First-principles data

When the point defect H_i⁰ in HfSnGe2O8 [I-4, no. 82] (24-site supercell, all Δμ = 0 relative to the elemental phases) is calculated with revPBE, the defect formation enthalpy ΔHf is 1.15 eV.
When a neutral Ni vacancy in 1T-NiTe2 [P-3m1] (27-atom cell, Ni-rich) is calculated with SevenNet-l3i5 (machine-learned potential) (remark: doubtful: it includes the strain energy of another functional's geometry), the defect formation enthalpy ΔHf is 0.78 eV.
We ran SevenNet-l3i5 (machine-learned potential) on a neutral Br-on-I antisite in RbKBrI [R3m] (28-atom cell, from the pure elements) and found that its defect formation enthalpy ΔHf is -0.45 eV.
We ran DFT (PBEsol) on the point defect Ge_Si⁰ in Ge3Si [R3m, no. 160] (28-atom cell, Ge-rich growth conditions) and found that its defect formation enthalpy ΔHf is 0.00 eV.
We ran PET-OMAD-S (machine-learned potential) on a neutral Ti vacancy (next to 8 Si and 4 Ta) in NbTaTi2Si4 [Pmmm] (32-atom cell, from the pure elements) and found that its defect formation enthalpy ΔHf is 2.23 eV.
When a neutral Mn vacancy (4-fold site) in Mn2CoCuSb2 [R3m] (24-atom cell, from the pure elements) is calculated with SevenNet-0 (machine-learned potential), the defect formation enthalpy ΔHf is -0.04 eV.
When the point defect O_i⁰ in L12 Fe3Ni (32-atom cell, Ni-rich growth conditions) is calculated with DFT (PBEsol), the defect formation enthalpy ΔHf is -0.51 eV.
When a neutral As vacancy (next to 1 Al and 3 Ga) in CuPt-ordered GaAlAs2 [R3m] (64-atom cell, from the pure elements) is calculated with r2SCAN meta-GGA (remark: doubtful: it includes the strain energy of another functional's geometry), the defect formation enthalpy ΔHf is 4.23 eV.
When the point defect Va_O⁰ (next to 1 Ti and 2 Zr) in HfZr2TiO8 [C222, no. 21] (36-site supercell, all Δμ = 0 relative to the elemental phases) is calculated with DFT (PBE) (remark: doubtful: it includes the strain energy of another functional's geometry), the defect formation enthalpy ΔHf is 5.73 eV.
When a neutral Cu interstitial in 2H-WTe2 [P63/mmc] (24-atom cell, Te-rich) is calculated with PET-OMat-S (machine-learned potential) (remark: doubtful: it includes the strain energy of another functional's geometry), the defect formation enthalpy ΔHf is 1.74 eV.
We ran DFT (PBEsol) on the point defect C_Nb⁰ in TaNb2C3 [I4/mmm, no. 139] (30-site supercell, all Δμ = 0 relative to the elemental phases) (remark: doubtful: it includes the strain energy of another functional's geometry) and found that its defect formation enthalpy ΔHf is 8.04 eV.
When a neutral Se vacancy (site 1 of 3) in TaWSSe3 [P3m1] (24-atom cell, from the pure elements) is calculated with PBE+D3(BJ), the defect formation enthalpy ΔHf is 2.74 eV.
When the point defect Va_Se⁰ (site 2 of 3) in a sheet of GaSe (36-atom cell, Ga-rich growth conditions) is calculated with DFT (PBEsol), the defect formation enthalpy ΔHf is 1.53 eV.
When the point defect Va_Ni⁰ in L12 Ni3Fe [Pm-3m, no. 221] (32-atom cell, Fe-rich growth conditions) is calculated with DFT (PBE), the defect formation enthalpy ΔHf is 1.55 eV.
We ran DFT (PBE) on a neutral Te vacancy (next to 6 Sb) in a sheet of GeSb2Te4 (28-atom cell, from the pure elements) and found that its defect formation enthalpy ΔHf is 1.56 eV.
We ran DFT (PBEsol) on the point defect Al_Y⁰ (site 2 of 2) in YSc2AlN4 [P2, no. 3] (32-site supercell, all Δμ = 0 relative to the elemental phases) (remark: doubtful: it includes the strain energy of another functional's geometry) and found that its defect formation enthalpy ΔHf is 2.04 eV.
When a neutral Br vacancy in rock-salt LiBr [Fm-3m] (54-atom cell, Li-rich) is calculated with SevenNet-0 (machine-learned potential), the defect formation enthalpy ΔHf is -1.15 eV.
We ran DFT-LDA on the point defect Ge_i⁰ in MgGeN2 [P3m1, no. 156] (biaxial ε∥ = +1.6%, (0001) plane in the ordered lattice's basis, cell size 36 atoms, μi at pure-element values) (remark: doubtful: it includes the strain energy of another functional's geometry) and found that its defect formation enthalpy ΔHf is 4.52 eV.
We ran PET-OMat-S (machine-learned potential) on the point defect Va_N⁰ (site 3 of 4) in In3AlN4 [R3m, no. 160] (32-site supercell, all Δμ = 0 relative to the elemental phases) and found that its defect formation enthalpy ΔHf is 1.66 eV.
We ran PET-OMat-S (machine-learned potential) on the point defect Va_S⁰ in Cd3ZnS4 [P-43m, no. 215] (32-site supercell, all Δμ = 0 relative to the elemental phases) and found that its defect formation enthalpy ΔHf is 2.46 eV.
When a neutral W vacancy in TaWS2Se2 [P-6m2] (24-atom cell, from the pure elements) is calculated with DFT-LDA (remark: doubtful: it includes the strain energy of another functional's geometry), the defect formation enthalpy ΔHf is 6.20 eV.
We ran PET-OMAD-S (machine-learned potential) on a neutral Pt vacancy in PtTe [R-3m] (under -1% of biaxial strain in the (0001) plane, 28-atom cell, Te-rich) and found that its defect formation enthalpy ΔHf is 1.04 eV.
We ran DFT (PBE) on the point defect Va_Si⁰ (site 4 of 5) in GeSi5C5Sn [P3m1, no. 156] (36-site supercell, all Δμ = 0 relative to the elemental phases) (remark: doubtful: it includes the strain energy of another functional's geometry) and found that its defect formation enthalpy ΔHf is 6.20 eV.
When the point defect O_i⁰ in sapphire (Al2O3) (40-atom cell, O-rich growth conditions) is calculated with DFT-LDA (remark: doubtful: it includes the strain energy of another functional's geometry), the defect formation enthalpy ΔHf is 2.97 eV.